DFT results

formula & symmetry & case & method & computed direct band gap [eV] & measured \\
\hline
orthorhombic titania (010) & Pnma & d$_{slab}$ = 3.8 Å & HSE06 & 5.229 & bulk TiO2 (anatase, I41/amd): smallest direct gap 3.5 eV \\